Compound	Space group	Theory	Calculated bandgap [eV]
CuAl4O8H3	R-3m	HSE06 hybrid DFT	4.1
ordered Cs0.5K0.5I	P4/mmm	r²SCAN+rVV10	4.3